DFT results

* InGaZnO4 [P2/m], Re on Ga's site, Ga and Zn ordered in rows, charge +1, spin 3/2, about C1 symmetry, nucleus: In with 6 O at 2.14 to 2.24 Å, 3.64 Å from the atom with the most spin: PBEsol on HSE06 geometries quadrupole coupling eQVzz/h of ¹¹⁵In 149 MHz, net spin on the atom (in its Voronoi cell) 0.008 electrons
* cubic indium sesquioxide, W substituting for In neighboring an In vacancy (W_{In}–V_{In}), charge +1, spin 1/2, on the In site with 6 O at a mean 2.18 Å and the In site with 6 O at a mean 2.19 Å, about C1 symmetry, nucleus: In with 6 O at 2.11 to 2.22 Å, 2.16 Å from the atom with the most spin: HSE06 (remark: this charge is never the stable one) quadrupole coupling eQVzz/h of ¹¹⁵In -107 MHz, field-gradient asymmetry η 0.53, net spin on the atom (in its Voronoi cell) -0.006 electrons, net s spin on the atom (in its PAW sphere) -0.005 electrons, net p spin on the atom (in its PAW sphere) -0.007 electrons, net d spin on the atom (in its PAW sphere) 0.001 electrons